Computed values

| Formula | Case | Method | Remark | Result |
|---|---|---|---|---|
| PH₃ adsorbed on the clean TiN(100) surface | associative (non-dissociative) adsorption at 0.86 nm⁻² | r²SCAN+rVV10 | this method missed its lab check; the program warned about an electronic state | electronic adsorption energy ΔE_ads, exothermic negative -0.68 eV |
| H at the coincidence interface of Cu(111) with C-terminated 3C-SiC(-1-1-1) | one solute atom per 0.72 nm², matched at 13:9 surface cells, rotated by 13.9°, SiC strained by -1.4% and -1.4% | DFT (r2SCAN) | this method missed its lab check; an idealized interface, with no sites tried inside the SiC | Rice-Wang change in cleavage work per impurity atom (negative when embrittling), impurity left on the Cu side of the cleaved interface -0.27 eV; ΔW_sep per unit area, solute staying with the Cu slab on separation -0.06 J/m2 |
| neutral Se atom interacting with a neutral Hg atom in vacuum | lowest state found, φ defined by V(r) = (Z_1Z_2e²/4πε_0r)φ(r) | scalar-relativistic r²SCAN | not checked against measurements | screening function at r = 0.8 Å 0.0122; screening function at r = 0.9 Å 0.00841; screening function at r = 1 Å 0.00577; screening function at r = 1.1 Å 0.00396; screening function at r = 1.2 Å 0.00273; screening function at r = 1.3 Å 0.00188 |
| reaction CH₃CCHCCH* + O* → CH₂CCHCCH* + OH* on the Mo(321) surface | - | r²SCAN+rVV10//rev-vdW-DF2 | the same calculation in rev-vdW-DF2 missed its lab check | activation energy E_a (reference: reactants adsorbed separately) 1.64 eV |
| hydroxylated α-cristobalite SiO₂(101) (4.9 single silanols/nm²) after adsorption of 3.7 HF/nm² | removal of one surface atom as H2O(g), 1.63 nm^2 surface supercell | r²SCAN+rVV10 | not checked against measurements; an upper bound | lowest-energy removal cost among the sites examined, any ligands taken off the surface 0.80 eV |
| hydroxylated α-Al₂O₃(0001) surface with 15.3 bridging OH groups per nm² | O atom (in C3H7AlO; bonded to C and Al) of the adsorbed product of the step O-H* + O-AlMe(OiPr)* → (O)2Al(OiPr)* + CH4 (earlier: AlMe2(OiPr) monomer binds at O-H and loses Me as CH4), adsorbed at a surface density of 0.73 × 10¹⁴ per cm² | r²SCAN ΔSCF on r²SCAN+rVV10 geometries | not checked against measurements; the product may have lower forms | O 1s core-electron binding energy shift (ΔCEBE) from O bonded to both C and Al in an isolated (CH3)2AlOCH(CH3)2 molecule -1.40 eV; initial-state part of the O 1s shift (relative to O bonded to C and Al in gaseous AlMe2(OiPr)) -0.82 eV; final-state (screening) part of the O 1s shift (relative to O bonded to C and Al in gaseous AlMe2(OiPr)) -0.58 eV |
| SnCl₄ adsorbed on the fluorinated m-HfO₂(1̄11) surface with a surface F density of 18.3 nm⁻² | associative (non-dissociative) adsorption at 0.76 nm⁻² | RPBE-D3//r²SCAN+rVV10 | not checked against measurements; the surface is metastable, as it has a lower form | electronic adsorption energy ΔE_ads, exothermic negative -0.42 eV |
| amorphous oxide with a metal composition of In:Ga:Zn = 1:1:2 | O atom (neighbours Zn at 1.90 Å (which has 4 O), In at 2.10 Å (6 O), In at 2.21 Å (6 O)), quenched, defect-free, sample ID 1, 1 eV broadening applied, energy calibrant: measured ZnO peak | r²SCAN with a full core hole | not checked against measurements; a learned potential made the glass | O K-edge XAS peak cross-section (1st of 2 peaks) 0.94 Mb; σ_abs at O K-edge peak 2 of 2 0.75 Mb |